{"formula": "Pt3Sn(111) on Li2CO3(001) (zabuyelite structure)", "xc": "r2SCAN+rVV10", "interfacial distance [Å]": 2.59}
{"formula": "orthorhombic RbO (011)/chalcopyrite AgAlTe2 (101) interface, coincidence cell 3", "xc": "r2SCAN+rVV10 with HSE06 band edges", "valence band step from the substrate to the film [eV]": 0.612, "conduction band step from the substrate to the film [eV]": 2.15}
{"formula": "tetragonal BiOF (001)/rock-salt MgO (100) interface", "xc": "r2SCAN+rVV10 with HSE06 band edges", "valence band step from the substrate to the film [eV]": -1.07, "conduction band step from the substrate to the film [eV]": -3.56}
{"formula": "bcc Mo (110) deposited on orthorhombic Ag2BaSnSe4 (100)", "xc": "r2SCAN+rVV10 with HSE06 band edges", "remark": "this method failed a lab check: a barrier's change between two metals on one substrate", "Schottky barrier to the conduction band [eV]": 0.977, "Schottky barrier to the valence band [eV]": -0.105}
{"formula": "rhombohedral YOF (0001) with a rhombohedral Bi2Te3 (0001) overlayer", "xc": "r2SCAN+rVV10", "ideal work of separation [J/m2]": 0.231, "shortest interatomic distance across the interface [Å]": 3.20, "interface dipole barrier [eV]": -0.0390}
{"formula": "orthorhombic Pb2OClF (010)/cubic PbS (100) interface", "xc": "r2SCAN+rVV10 with HSE06 band edges", "valence band step from the substrate to the film [eV]": -2.56, "conduction band step from the substrate to the film [eV]": 0.331}
{"formula": "wolframite InNbO4 (010) with a hexagonal YCu5 (10-10) overlayer", "xc": "r2SCAN+rVV10", "remark": "this method failed a lab check: work of separation", "ideal work of separation [J/m2]": 2.50}
{"formula": "Fm-3m Cu(111) on P-3m1 Nd2O3(0001), fit 2", "xc": "r2SCAN+rVV10", "remark": "this method failed a lab check: work of separation", "ideal work of separation [J/m2]": 1.01}